At the r²SCAN+SOC level, the neutral V_W defect in ordered W0.5Mo0.5Ge2 (space group Cmmm, orthorhombic) (36 atoms per supercell) shows a density of states within about 0.4 eV of the Fermi level of 0.191 states/eV per atom.
At the r2SCAN level, the (001) surface of HfIn2 (space group I41/amd) (20.1 Å film) shows a density of states within about 0.2 eV of the Fermi level of 0.341 states/eV per atom.
At the r²SCAN+SOC level, the (010) surface of InGaS2Se (space group Cm) (3.8 Å film) shows an electron affinity of 3.67 eV.
According to r²SCAN+D3(BJ), ordered Mg0.5Zn0.375Cd0.125Te (space group C2, monoclinic) has a hole mass (harmonic mean over directions) of 0.344 m_e.
At the PET-OMAD-S (machine-learned potential) level, Ba3P4Zn2 (space group C2/m, monoclinic) shows a volume of 25.0 Å³ per atom.
At the r²SCAN+rVV10 level, a freestanding sheet of Ag2Br6Cr (space group R-3, rhombohedral) (layer number N = 1) shows a formation energy of -0.79 eV per atom.
According to PBEsol, the (100) surface of CaMgBi (space group I4/mmm) (4.5 Å film) has an ionization energy of 3.60 eV.
At the PBEsol level, Ti4AuInC2 (space group P-6m2) shows a lowest optical phonon at the zone centre (negative if imaginary) of 51.14 cm⁻¹.